Calculated properties

At the r²SCAN+U level, Sr4Ni2O7 (space group Cmce) shows a shear modulus of 62 GPa and a Young's modulus of 156 GPa.
According to r²SCAN, TiInC (space group P4/nmm) has an energy of formation of -0.63 eV/atom.
According to r²SCAN, Pd₁₂Co₃Ti₃Sc₂ (space group R3̄m) has a density of 9.58 g/cm³, a cohesive energy of 4.89 eV/atom and a states at Fermi level of 0.28 per eV per atom.
At the r²SCAN level, a (112̄2)-oriented Mn₅Ge₃C surface (space group P6₃/mcm) shows a surface energy of 1.06 J/m2.